Crystal & Space group & Case & Theory & Remark & net spin moment [μB/atom] \\
\hline
Co2GaGe & Fm-3m & in the Co2AlGe lattice & rSCAN & - & 0.34 \\
Hf3Mn3Ru4Ir2 & P4/mmm & - & HSEsol & - & 1.00 \\
LaNi7O12 & Im-3 & pressurized to 6 GPa & DFT-HSE06 & - & 0.35 \\
CrSiSe3 & R-3 & - & PBE0 & - & 0.60 \\
MnSiN2 & P63/mmc & - & DFT-PBEsol & not the ground state & 0.63 \\
Fe2S2ClI & Pmm2 & - & r²SCAN+SOC & - & 0.71 \\
V3Se2Te4 & P3m1 & - & r²SCAN+D3(BJ) & - & 0.34 \\
FePdTi2 & P4/mmm & - & PBEsol+SOC & - & 0.10 \\